RPBE on rescaled r²SCAN geometries run on Mo (Im-3m, No. 229), free-standing 0.95 nm thick (100) film, number of atomic layers: 6, T: 300 K, transport axis: [011] (remark: not checked against measurements) finished: ballistic conductance per width G/W at -0.2 eV relative to the Fermi level = 13.7 G₀/nm, ballistic conductance per width G/W at -0.1 eV relative to the Fermi level = 13.2 G₀/nm, ballistic conductance per width G/W at +0.1 eV relative to the Fermi level = 11.0 G₀/nm, ballistic conductance per width G/W at +0.2 eV relative to the Fermi level = 9.01 G₀/nm
r²SCAN run on amorphous oxide with a metal composition of In:Ga:Zn = 3:1:1, O atom (bonded to 2 In, 1 Ga and 1 Zn at 2.05 to 2.12 Å), quenched sample no. 3, free of defects (remark: such values missed their lab check; a learned potential made the glass) finished: ¹⁷O quadrupole coupling constant (C_Q) = 1.90 MHz, EFG tensor asymmetry = 0.78
ωB97X-D3(BJ) run on gaseous SiH3(StBu), name: (tert-butanethiolato)silane finished: ZPVE = 4.087 eV
scalar-relativistic r²SCAN run on isolated Sr⁰–Tc⁰ atom pair, minimum-energy electronic state among those found finished: highest occupied orbital eigenvalue εH at 2.2 Å = -3.51 eV, highest occupied orbital eigenvalue εH at 2.4 Å = -3.49 eV
RPBE//rev-vdW-DF2 run on reaction TaF5(g) + 5/3 (CH3)3CNH2(g) → TaN(s) + 5/3 CH3C(CH2)CH3(g) + 1/3 N2(g) + 5 HF(g) (remark: this method missed its lab check, putting depositions too far uphill) finished: reaction energy from total electronic energies = 5.21 eV, Gibbs reaction energy at 200 °C, all gases at 1 bar each = 2.05 eV, Gibbs reaction energy at 300 °C, all gases at 1 bar each = 1.46 eV, Gibbs reaction energy at 400 °C, all gases at 1 bar each = 0.87 eV
r²SCAN on r²SCAN+rVV10 geometries run on bare Ir(111), C atom (in C2H6N; bonded to 3 H and N; one of 2 alike) of the adsorbed product of the step SiMe3* → SiMe2* + Me* (earlier: SiMe3(NMe2) dissociates at its bond to NMe2), coverage 0.98 per nm² (remark: the product may have lower forms) finished: Bader effective charge of carbon in the ground state = 0.30 e, q_Bader(C) with the core hole (hole charge included) = -0.76 e, increase in the adsorbate's Bader electron population with the core hole (an overestimate of the charge transfer) = 0.62
RPBE on rescaled rev-vdW-DF2 geometries run on boron interstitial in the subsurface region of CoSi2(111) (Si-terminated), B: 2.0 at./nm², strongest-binding site ≤ 2.58 Å deep (remark: the same calculation in rev-vdW-DF2 missed its lab check on pure metals; the thin clean slab is slightly more stable with its upper planes slid; metastable, as a structure with a displaced host atom lies over 1 eV lower) finished: solution energy of boron with respect to gaseous BH3 less 3/2 H2 (exothermic negative) = 1.12 eV, energy referenced to boron adsorbed on the surface = 1.01 eV
r²SCAN run on α-Si3N4, Nb_Si, Wyckoff position 6c, coordinated by 4 N at an average distance of 1.74 Å finished: nearest-neighbour Nb–N distance, charge state -3 = 2.02 angstrom, displacement of Nb from the lattice site in charge state -3 = 0.37 angstrom
optB88-vdW//rev-vdW-DF2 run on reaction Nb(CH3O)5(gas) + 2/3 Si3H8(gas) ⟶ NbSi2(solid) + 5 CO(gas) + 61/6 H2(gas) (remark: this method missed its lab check, putting depositions too far uphill) finished: reaction energy from total electronic energies = 9.39 eV, Gibbs reaction energy at 200 °C, all gases at 1 bar each = -0.59 eV, Gibbs reaction energy at 300 °C, all gases at 1 bar each = -2.26 eV, Gibbs reaction energy at 400 °C, all gases at 1 bar each = -3.94 eV
PBE0-D3(BJ)/SMD//B3LYP-D4 with no outer waters run on the aqueous equilibrium [Pb(H2O)6]²⁺ + NH2OH ⇌ [Pb(NH2OH)(H2O)5]²⁺ + H2O, ligand, in any protonation state: hydroxylamine (remark: the same calculation in ωB97M-V/SMD missed its lab check; the method's mean absolute error on like measurements is 8.8 log units) finished: binding constant expressed as log10 K at 25 °C = 1.4
LDA run on AlN (wurtzite), In content 8.33% of cation sites, (0001) film, -2% biaxial strain, one Al44In4N48 SQS (remark: the same calculation in r2SCAN+rVV10 missed its lab check) finished: electronic dielectric constant in the basal plane = 4.60, ε∞ (E ∥ c) = 4.88
r²SCAN+rVV10 run on layered hexagonal (held flat) Al0.67Sc0.33N with Be on 8.33% of the cation sites and O on 8.33% of the anion sites, stress-free, one quasi-random Al28Sc16Be4N44O4 cell finished: cell volume normalized per cation site = 21.52 Å3, lattice parameter ratio c/a = 1.279